Computed values

B2GP-PLYP-D3(BJ)//ωB97X-D3(BJ) predicts that gaseous Co(CO)(NO)(py) (name: carbonyl(nitrosyl)(pyridine)cobalt) (remark: not checked against measurements) has an IE_v of 6.57 eV, an adiabatic ionization potential of 5.97 eV, an EA_v of 0.15 eV, an adiabatic electron affinity of 0.54 eV and an anion vertical electron detachment energy (VEDE) of 0.71 eV.